DFT results

Compound; Symmetry; Case; Theory; Remark; Result; lab value
low-density amorphous structure of InGaZnO4 at 5.24 grams per cubic centimetre; -; "O atom (bonded to 1 In, 1 Ga and 1 Zn; to 1 In and 2 Ga without the defect; 3.10 Å from the defect) at an O vacancy holding two H (charge +2; as one H on metal and a hydroxyl; the missing O was bonded to 2 Ga and 1 Zn; nearest metals Ga at 1.7 Å, Ga at 1.9 Å, In at 4.0 Å, Ga at 4.0 Å and Zn at 4.2 Å)"; LAK on r²SCAN geometries; "such values missed their lab check; a learned potential made the glass"; oxygen-17 quadrupolar coupling C_Q -3.61 MHz; -
Al; Fm-3m; (3 3 5) slab, miscut from (111), without reconstruction; DFT (PBEsol); not checked against measurements; surface energy γ 1.10 J/m2; Al (Fm-3m): mean surface energy 1.14 J/m² (in ultra high vacuum or helium)
hydroxylated wurtzite ZnO(0001), with 5.6 bridging OH per nm²; -; "surface O atom (bonded to H and 2 Zn; accepting an H bond from O; 0.1 Å above the adsorbate-free surface's top heavy atom) beside reacted HF (split into F (on Zn) and H (on O)), coverage 0.92 per nm²"; PBEsol ΔSCF on r²SCAN+rVV10 geometries; "its lab check passed, but had no case like this; the slab has an unscreened polarization field; the slab's own field lowers the top's lines by roughly 0.2 eV against the substrate's; other products may be lower"; "EB(O 1s) (adsorbate-free surface E_vac = 0, calibrated to one experimental line) 534.80 eV; XPS chemical shift of O 1s from the substrate component 1.27 eV"; -
free-standing (101) slab of tetragonal (P42/nmc) Hf0.5Zr0.5O2 with 5 cation layers; -; Miller indices referred to a 3.6 × 3.6 × 5.2 Å cell, alternating Hf and Zr planes, 1 O each replaced by 2 F per surface per 45 Å² cell; r²SCAN+rVV10; not checked against measurements; "surface excess stress parallel to the cell edge of length 7.16 Å (positive values indicate tension) 2.41 N/m; transverse surface stress (90° to the 7.16 Å cell axis, tensile > 0) 3.77 N/m; magnitude of the shear component of the surface stress along the 7.16 Å axis 0.74 N/m"; -
monolayer NbOCl2 in the NbOI2 structure; -; geometry optimization started from a polar phase; DFT (r2SCAN); not checked against measurements; "lattice constant along the metal-oxygen chain axis 3.881 Å; lattice constant along the halogen-bridged axis 6.712 Å; thickness between the outermost atomic planes 3.90 Å; metal dimerization (long minus short metal-metal distance across the halogen bridges) 0.839 Å; 2D polarisation P∥ parallel to the layer 158 pC/m; effective charge from the dipole moment per metal atom divided by its polar displacement 9.7 e"; -
isolated neutral K–In atom pair; -; lowest state found, referenced to the free atoms; scalar-relativistic ωB97M-V; not checked against measurements; "V(r = 0.25 Å) 9687.1 eV; V(r = 0.3 Å) 6455.9 eV; V(r = 0.35 Å) 4356.7 eV; V(r = 0.4 Å) 3058.8 eV; V(r = 0.45 Å) 2220.6 eV; V(r = 0.5 Å) 1656.8 eV"; -
clean RuAl(110) surface; -; Si atom (bonded to 2 N and 2 C) of intact adsorbed SiMe2(NMe2)2, 1.00 nm⁻² coverage; PBEsol ΔSCF on r²SCAN+rVV10 geometries; "its lab check passed, but had no case like this; the hole is probably overscreened in this small cell"; EB(Si 2p3/2) (EF = 0, calibrated to one experimental line) 101.77 eV; -
wurtzite GaN with Y on 8.33% of the cation sites; -; (0001) film at -2% biaxial strain, one quasi-random Ga44Y4N48 cell, lowest unconstrained path found for polarization reversal in 48 formula units; DFT (r2SCAN); not checked against measurements; ferroelectric switching barrier 100.4 meV per formula unit; -